According to r2SCAN, a (11-20)-oriented trigonal Ag2CaSrAs2 surface (P-3m1) (4.5 Å film) has an electron affinity χ of 3.14 eV. At the r2SCAN level, the point defect Al_Zn in rhombohedral ZnCuPdLa (R3m) (1 in 8) shows an electronic density of states near the Fermi level (within about 0.4 eV) of 0.585 states/eV per atom. At the PET-OMat-S (machine-learned potential) level, orthorhombic Al2GaIn5As8 (Amm2) shows a Hill shear modulus of 29.24 GPa, a Young's modulus E in the Hill approximation of 74.24 GPa, a highest Gamma-point phonon wavenumber of the calculated cell of 326.5 cm-1, a ΔE_mix vs. I-42m In3AlAs4 and I-42m Ga3AlAs4 of 9.857 meV/atom, a Hill-averaged Poisson ratio of 0.270 and a Vickers hardness predicted by an empirical model of 4.415 GPa. At the LDA level, a (010)-oriented orthorhombic Ir3B2 surface (Fdd2) (6.0 Å film) (remark: doubtful: it includes the strain energy of another functional's geometry) shows a surface energy σ of 3.20 J/m². At the r2SCAN+rVV10 level, the point defect Hg_Cd (site 5 of 5) in triclinic Zn2Cd5S7 (P1) (1 in 10) shows a ΔE_sub of 1.17 eV. According to HSE06, the point defect Pb_In (5-fold site) in orthorhombic In3Au4Ba2Sb (C222) (1 in 9) has an electronic density of states near the Fermi level (within about 0.4 eV) of 0.438 states/eV per atom. At the rVV10 level, a 2D sheet of orthorhombic ScLuS2Br2 (Pmm2) (2 layers) (remark: doubtful) shows an ionization energy of 6.82 eV. At the optB88-vdW level, a (010)-oriented monoclinic HfY5N6 surface (C2/m) (5.1 Å film) shows a work function of 2.67 eV. According to PBEsol, tetragonal Au4RuSc5 (P4/mmm) has a formation enthalpy of -0.79 eV per atom. According to r2SCAN+rVV10, a (101)-oriented tetragonal Ga4Co5Mn surface (P4/mmm) (11.1 Å film) (remark: doubtful) has a work function of 4.22 eV. At the MS-PBEl level, the neutral point defect Ir_Al in cubic AlIrV6 (Pm-3) (32-atom cell) shows an electronic density of states near the Fermi level (within about 0.4 eV) of 0.882 states/eV per atom. At the TM level, Hf4TiS10 (P-3m1) shows a computed largest gap near EF of 0.584 eV and a computed energy separation between the highest filled and lowest empty states of 0.584 eV. According to HSE06+D3, a 2D sheet of monoclinic SnGeS2Se2 (Cm) (4 layers) has a computed electronic band gap of 0.55 eV. According to PBEsol, trigonal ZnPd2Mg6 (P-3m1) has a bulk elastic modulus of 65 GPa. According to BEEF-vdW, P substituting for As in HfZrAs2S2 (C2) (1 in 10) (remark: doubtful: it includes the strain energy of another functional's geometry) has a ΔE_sub of -0.24 eV. According to PBEsol, the (110) surface of M-type GdTaO4 (C2/c) (4.8 Å film) has an average distance from each atom to its closest neighbor of 1.963 Å, a vertical distance between the film's topmost and bottommost nuclei of 3.691 Å and a shortest interatomic distance d_min of 1.858 Å. According to r2SCAN+rVV10, orthorhombic Al4InZn3Sr2 (C222) has an electronic density of states near the Fermi level (within about 0.4 eV) of 0.303 states/eV per atom. According to PET-OMat-S (machine-learned potential), tetragonal Ga4InP2As3 (I-4m2) has a bulk elastic modulus of 62 GPa. At the HSE06 level, a (10-10)-oriented hexagonal Al3CoLa3Si2 surface (P-62m) (18.4 Å film) (remark: doubtful: it includes the strain energy of another functional's geometry) shows a surface energy σ of 1.11 J/m². According to r2SCAN+SOC, Sn substituting for Al in Nb4AlC3 (P63/mmc) (25% Sn) has an electronic density of states near the Fermi level (within about 0.4 eV) of 0.331 states/eV per atom. According to PBEsol, the point defect Cd_Ca in orthorhombic calcium scandate (Cmcm) (1 in 6) has a computed largest gap near EF of 2.839 eV and a computed energy separation between the highest filled and lowest empty states of 2.839 eV. According to PBEsol, a (001)-oriented tetragonal Sn4Ir4In2Ca surface (I-42m) (9.6 Å film) (remark: doubtful) has an electronic density of states near the Fermi level (within about 0.2 eV) of 0.538 states/eV per atom. According to rVV10, Mo3S4Te2 (Cm) has a directionally averaged hole effective mass (harmonic mean) of 0.982 m_e, a Hill shear modulus of 31.03 GPa, a Young's modulus E in the Hill approximation of 77.26 GPa and a Hill-averaged Poisson ratio of 0.245. According to PBEsol+DMFT, the point defect Ir_Co in tetragonal ZnNi2Co (I4/mmm) (1 in 8) has a largest screened d-shell local moment in the paramagnetic phase of 1.426 μB and a max. d-shell μ_inst of 1.749 μB. According to HSE06, the point defect P_C in hexagonal AuNb4SiC2 (P-6m2) (1 in 8) has a ΔE_sub of 1.04 eV. According to LDA, the point defect Sb_Ni in L12 Ni3Ge (16.7% Sb) has an electronic density of states near the Fermi level (within about 0.4 eV) of 0.630 states/eV per atom. According to r2SCAN+rVV10, a (100)-oriented tetragonal Mn2Sc2CSi2 surface (I4/mmm) (7.5 Å film) has an electronic density of states near the Fermi level (within about 0.2 eV) of 0.598 states/eV per atom, a spin polarization near EF of -19.49 % and a highest spin magnetic moment among all atomic sites of 3.287 μB. According to HSE06, a (100)-oriented monoclinic AlInCu2S2Se2 surface (C2) (11.0 Å film) has a computed direct gap Eg,dir of 2.132 eV. According to PBEsol, the neutral point defect Vac_N (next to 3 Ge and 1 In) in orthorhombic In2Zn3Ge3N8 (Cmm2) (32-atom cell, from the pure elements) has a defect formation energy of 1.83 eV. According to PBEsol, the neutral point defect Vac_Co (next to 8 Co and 4 Fe) in tetragonal PtCo2Fe (P4mm) (32-atom cell, from the pure elements) has a defect formation energy of 1.92 eV. At the PBEsol level, a (11-20)-oriented rhombohedral Ga3In2AsSb4 surface (R3m) (4.4 Å film) shows a computed electronic band gap of 1.06 eV. According to r2SCAN, a (010)-oriented monoclinic SnZnCu2SeTe3 surface (Cm) (4.2 Å film) has an electron affinity χ of 4.46 eV.